First-principles data

Task: estimate the DFT-r2SCAN result for hexagonal Nd3MnAlS7 (P63, no. 173) (at a temperature of 300 K).
Answer: cubic forces at classical thermal displacements percent of harmonic 18, four phonon percent of heat carrying phonons scattering 5 and tunnelling percent of conductivity 12